Calculated properties

Task: estimate the PBEsol result for W3PN2 in R32.
Answer: transverse speed of sound in a polycrystal 1.919 km/s and elastic Debye temperature 284.8 K